| crystal | case | functional | remark | result |
|---|---|---|---|---|
| amorphous HfO₂ with 6.7 OH/nm² | HfI4 adsorbed on a full inhibitor layer of bis(dimethylamino)dimethylsilane (bound by SiMe2(NMe2)2 + H* → SiC4H12N* + C2H7N; 1.7 per nm²), less one molecule per cell,, in-plane cell area 1.19 nm² | transition-state theory on r2SCAN+rVV10 | not checked against measurements; one patch of a glass that a learned potential made; with estimated vibrations | log10 of the rate constant of molecular desorption in s⁻¹ (150 °C) 2.9; log10 of the rate constant of molecular desorption in s⁻¹ (250 °C) 6.0; log10 of the rate constant of molecular desorption in s⁻¹ (350 °C) 8.0 |
| bare TiN(100) slab | reaction [C2H6N]* + Ru(acac)2(CO)2 → [C2H6N]Ru(acac)2(CO)* + CO (Ru(acac)2(CO)2 = bis(acetylacetonato)dicarbonylruthenium) at a full inhibitor layer of bis(dimethylamino)dimethylsilane (bound by SiMe2(NMe2)2 → SiC4H12N* + C2H6N*; 1.1 per nm²), cell footprint 1.78 nm², gas pressure set to 10 Pa | transition-state theory on r2SCAN+rVV10 | not checked against measurements; a structure isn't fully relaxed; from a constrained structure, not a true saddle; the true top may be higher; with estimated vibrations | log10 of the net rate per site in s⁻¹, ignoring competing reactions (150 °C) -19.2; log10 of the net rate per site in s⁻¹, ignoring competing reactions (250 °C) -16.5; log10 of the net rate per site in s⁻¹, ignoring competing reactions (350 °C) -14.7 |
| W(110), with half a layer of O in threefold hollows (2×1) | reaction Ru(EtCp)2 → Ru(EtCp)* + EtCp* (Ru(EtCp)2 = bis(ethylcyclopentadienyl)ruthenium), 1.13 nm² cell, gas at 10 Pa | transition-state theory on r2SCAN+rVV10 | this method missed its lab check on sticking probabilities; the saddle covers only part of the step; with estimated vibrations | log10 of the prefactor of the reaction from the adsorbed state in s⁻¹ (250 °C) 12.4; log10 of the rate constant of the reaction from the adsorbed state in s⁻¹ (250 °C) 0.7 |
| α-cristobalite SiO₂(101) surface with 4.9 Si-H groups per nm² | reaction HfCp(NMe2)3 → Hf(C5H5)(NMe2)2* + NMe2* (opening one of the surface's Si-O bonds; HfCp(NMe2)3 = (cyclopentadienyl)tris(dimethylamido)hafnium), cell footprint 1.63 nm², gas pressure set to 10 Pa | transition-state theory on rev-vdW-DF2//r2SCAN+rVV10 | this method missed its lab check on sticking probabilities; a lower path may exist; with estimated vibrations | log10 of the net rate per site in s⁻¹, ignoring competing reactions (150 °C) -32.8; log10 of the net rate per site in s⁻¹, ignoring competing reactions (250 °C) -27.4; log10 of the net rate per site in s⁻¹, ignoring competing reactions (350 °C) -23.7; log10 of the net rate per site in s⁻¹, ignoring competing reactions (450 °C) -21.0 |
| bare (0001) face of ruthenium | reaction Mn(EtCp)2 → Mn(EtCp)* + EtCp* (Mn(EtCp)2 = bis(ethylcyclopentadienyl)manganese), in-plane cell area 1.01 nm² | rev-vdW-DF2//r2SCAN+rVV10 | r2SCAN+rVV10 missed its lab check on barriers; from a constrained structure, not a true saddle; the gas's spin state is unsure | transition-state energy (relative to the separated reactants) -3.70 eV |
| bare (111) face of copper | reaction C2H5S* → C2H5* + S* at a full inhibitor layer of diethyl disulfide (bound by Et2S2 → 2 C2H5S*; 2.7 per nm²), in-plane cell area 1.48 nm² | r2SCAN+rVV10 | - | S-C distance at the transition state (a bond that the reaction breaks) 2.46 Å; lower bound on the transition state's imaginary frequency 319 cm-1; zero-point correction to the activation barrier -0.06 eV |